Simulation summary

Calculations on a Mg atom (in C5H5Mg; bonded to 5 C, and to 3 O of the surface) of the adsorbed product of the step O-H* + MgCp2 → O-Mg(C5H5)* + CpH on hydroxylated (111)-oriented MgO slab with 13.1 bridged OH groups per nm² (coverage = 1.09/nm2) with HSE06 ΔSCF on r2SCAN+rVV10 geometries (remark: its lab check passed, but had no case like this; the product may have lower forms) yield a Mg 2p3/2 relative binding energy (substrate line set to zero) of 1.21 eV.